First-principles data

reaction NO2(g) + e⁻ → NO⁺(g) + O(g) + 2e⁻ / B2GP-PLYP-D3(BJ)//ωB97X-D3(BJ) (remark: not checked against measurements) / thermochemical threshold at 0 K 12.44 eV
polar orthorhombic ZrO2 whose cation sites are 6.25% Al and 6.25% Y, with 3.12% of the O sites vacant to compensate, mechanically free, single Zr28Al2Y2O62 SQS, monodomain, long axis as 1, polarization as 3, sign of P taken from the fluorite reference / r²SCAN+rVV10 (remark: a more distorted form of the stress-free polar phase is lower) / e33^clamped-ion 0.57 C/m2 / internal-strain term of e33 -2.52 C/m2 / unrelaxed-ion elastic constant C33 410 GPa
reaction Ru(tmm)* → Ru(CH2C(CH)CH2)* + H* on Ru(0001) precovered with 11.8 O per nm², 1.02 nm² cell, tmm: trimethylenemethane / harmonic transition-state theory on r²SCAN+rVV10//rev-vdW-DF2 (remark: the same calculation in rev-vdW-DF2 missed its lab check on clean surfaces' barriers; the layer rearranges into a higher form than its reference, and a lower one may exist) / log10(kf/s⁻¹) at 200 °C -4.4 / log10(kf/s⁻¹) at 300 °C -1.4 / log10(kf/s⁻¹) at 400 °C 0.6 / log10 kb (s⁻¹ per site, unit coverages) at 300 °C 6.2
gas-phase dissociative electron attachment e⁻ + Zr(SiH3)(OMe)3 → Zr(OMe)3⁻ + SiH3 / r²SCAN-D4//ωB97X-D3(BJ) (remark: not checked against measurements) / thermochemical threshold at 0 K 2.31 eV
a-InGaZnO4 at a low density of 5.24 g/cm³, Zn atom (bonded to 4 O; 2.70 Å from the defect) (the higher in shift of 2 such) at interstitial H (charge +1; as a hydroxyl; nearest metals Zn at 2.7 Å, Zn at 2.7 Å, Zn at 2.7 Å, Zn at 3.5 Å and In at 3.8 Å) / r²SCAN (remark: not checked against measurements; a learned potential made the glass; without the cell's charged background, about 0.2 eV higher per unit of positive charge; with the core hole its sign may differ) / initial-state Zn 1s core-level shift (CLS) from the mean Zn binding energy in the defect-free film 0.61 eV / initial-state chemical shift of the Zn 1s XPS binding energy from the same atom's defect-free value 0.35 eV
monoclinic HfO2 (P2_1/c), point defect Al_Hf, charge 0, spin 1/2, about C1 symmetry, nucleus: O with 3 Hf at 2.03 to 2.16 Å, 2.94 Å from the atom with the most spin / r²SCAN on HSE06 geometries (remark: a lower, rearranged state exists; in a test radical the isotropic part was over 25% off the all-electron value) / a_iso(¹⁷O) -5.36 MHz / electron–nuclear dipolar coupling constant T for ¹⁷O (A∥ = A_iso + 2T) -5.46 MHz
an isolated pair of neutral Ba and Hg atoms, lowest electronic state found, relative to the separate atoms / scalar-relativistic PBE0 (remark: not checked against measurements) / pair interaction energy at an interatomic distance of 0.9 Å 582.7 eV / pair interaction energy at an interatomic distance of 1 Å 367.5 eV / pair interaction energy at an interatomic distance of 1.1 Å 235.0 eV / pair interaction energy at an interatomic distance of 1.2 Å 153.2 eV / pair interaction energy at an interatomic distance of 1.3 Å 101.8 eV / pair interaction energy at an interatomic distance of 1.4 Å 68.74 eV
vacancy-compensated Gd-doped Pca2₁ Hf0.5Zr0.5O2, Gd on 6.25% of cation sites and vacancies on 1.56% of O sites, (111) thin film, in-plane biaxial strain -3%, one Hf15Zr15Gd2O63 quasirandom supercell, homogeneous ferroelectric switching along the polar/spacer layer-exchange path / GGA-PBEsol (remark: not checked against measurements) / energy barrier for polarization reversal 34.7 meV per formula unit / ΔE(reversed − initial), same dopant site occupancy 22.1 meV per formula unit / half the switched polarization along c 53.6 μC/cm²
perovskite SrHfO3 with 1 Y_Hf and 1 Ta_Hf substitutions in 8 formula units, lowest arrangement found, stress-free, space group P-1, pseudocubic axes a ≤ b ≤ c, single domain at 0 K and fixed strain / GGA-PBEsol (remark: the same calculation in r2SCAN+rVV10 missed its lab check) / lowest principal static k-value 29.1 / intermediate principal static relative permittivity 37.0 / max. principal static k-value 42.9
gaseous Ir(NH2)⁺, quartet, cation of: amidoiridium / ωB97X-D3(BJ) / Ir–N interatomic distance 1.858 Å
wet-etch reaction in which HF in water breaks the Si-Si bond of silicon modeled as a Si(SiH3)(OH)F-SiH3 cluster, 3 added explicit waters, c(etchant) = 1 mol/L, along the associative path / ωB97M-V/SMD//B3LYP-D4 (remark: this method missed its lab check) / maximum Gibbs energy rise from the reactants or any minimum to a later transition state at 25 °C 74.7 kJ/mol / log10(k_Eyring/s⁻¹) per bond at 25 °C with 1 mol/L etchant -0.3 / log_10 of the per-bond second-order Eyring rate constant (M⁻¹ s⁻¹) at 25 °C in the dilute limit -0.3
α-Al2O3, point defect In_Al, defect charge q = 0, orientation-averaged / HSE06 (partly with r²SCAN force constants) + T-matrix and Boltzmann transport (remark: the same calculation in r2SCAN missed its lab check) / κL at 300 K with 1 × 10¹⁷ defects/cm³ 37.3 W/m·K / phononic thermal conductivity at 300 K with 1 × 10¹⁸ defects per cubic centimeter 37.1 W/m·K / phonon thermal conductivity at 300 K and a defect density of 1 × 10¹⁹ cm⁻³ 35.5 W/m·K / κph (T = 300 K, N_def = 1 × 10²⁰ cm⁻³) 27.9 W/m·K / phononic thermal conductivity at 300 K with 1 × 10²¹ defects per cubic centimetre 14.1 W/m·K